DFT results

Within HISS, Co4PdSi5 (P4/m) is found to have a density of states within about 0.2 eV of the Fermi energy of 0.171 states/eV per atom, a spin polarisation near the Fermi level of -14.04 % and a maximum local spin moment of 0.851 Bohr magnetons.
FeMnNi3 (Cmcm, #63) (at 2.5 GPa) was studied in GGA-PBEsol (remark: doubtful: it relaxed to a cell whose proportions differ from the given one's by over 8%), where its density of states within about 0.2 eV of the Fermi energy equals 1.103 states/eV per atom, its spin polarisation near the Fermi level equals 0.19 % and its maximum local spin moment equals 2.565 Bohr magnetons.
Ni6In2SnSb (P-6m2, #187) was studied in GGA-PBEsol, where its density of states within about 0.2 eV of the Fermi energy equals 0.584 states/eV per atom.
Within r2SCAN meta-GGA, Ca2CrO4 (I4/mmm) is found to have a density of states within about 0.2 eV of the Fermi energy of 0.353 states/eV per atom, a spin polarisation near the Fermi level of 100 % and a maximum local spin moment of 1.942 Bohr magnetons.
Within r2SCAN meta-GGA, Pt2AuSn4 (R-3m, #166) (+3% biaxial strain in the (0001) plane) is found to have a density of states within about 0.2 eV of the Fermi energy of 0.325 states/eV per atom, a strain energy of 22.03 meV atom⁻¹ and a ⟨σ∥⟩ (tension positive) of 5.052 GPa.
Within DFT-LDA, La3Mg4Y (P4/mmm, #123) is found to have a density of states within about 0.2 eV of the Fermi energy of 1.024 states/eV per atom.
Mo3MnAl2C2 (P3m1, #156) was studied in GGA-PBEsol, where its density of states within about 0.2 eV of the Fermi energy equals 0.467 states/eV per atom, its spin polarisation near the Fermi level equals -26.39 % and its maximum local spin moment equals 1.701 Bohr magnetons.
Within AM05, ordered Pd2CuIn0.5Ga0.5 (I4/mmm, #139) is found to have a density of states within about 0.2 eV of the Fermi energy of 0.211 states/eV per atom.